{"formula": "low-density non-crystalline InGaZnO4 (mass density 4.75 g/cm³)", "case": "O atom (bonded to 1 In, 1 Ga and 1 Zn; 3.59 Å from the defect) at interstitial H (charge +1; as a hydroxyl; nearest metals Zn at 2.4 Å, Zn at 2.4 Å, Ga at 2.7 Å, In at 2.9 Å and Zn at 3.4 Å)", "xc": "DFT-r2SCAN", "remark": "not checked against measurements; a learned potential made the glass; without the cell's charged background, about 0.2 eV higher per unit of positive charge; with the core hole its sign may differ", "initial-state O 1s core-level binding energy shift relative to the O average in the defect-free film [eV]": -0.34, "defect-induced initial-state shift in the O 1s binding energy of the same atom [eV]": 0.15}